Computed values

Task: estimate the DFT-r2SCAN result for an O atom (bonded to 1 In and 2 Ga; 3.05 Å from the defect) at interstitial H (charge -1; as H on metal; nearest metals Ga at 1.6 Å, Zn at 1.7 Å, Ga at 3.1 Å, Ga at 3.1 Å and Ga at 3.1 Å) in a-InGaZnO4 (low density, 5.53 g/cc) (remark: not checked against measurements; a learned potential made the glass; usually not the lowest form at this charge; without the cell's charged background, about 0.2 eV higher per unit of positive charge; with the core hole its sign may differ).
Answer: initial-state O 1s binding-energy shift (relative to its element's mean in the defect-free film) -0.03 eV and initial-state O 1s binding-energy shift (relative to the same atom without the defect) -0.04 eV